| compound | space group | case | theory | remark | result |
|---|---|---|---|---|---|
| In6AlP6As | P1 | Se substituting for P (site 4 of 6), 1 in 12 | HSE06 | - | calculated largest gap near E_F 1.254 eV; calculated energy gap between occupied and unoccupied states 0.000 eV |
| BaFeTeO6 | No. 149 | - | HSE06 | doubtful | calculated largest gap near E_F 2.799 eV |
| LaAgSeTe | No. 14 | - | evGW@r²SCAN | - | calculated largest gap near E_F 1.485 eV; calculated energy gap between occupied and unoccupied states 1.485 eV |
| MgTlO6I | No. 149 | - | r²SCAN | - | calculated largest gap near E_F 0.903 eV; calculated energy gap between occupied and unoccupied states 0.903 eV |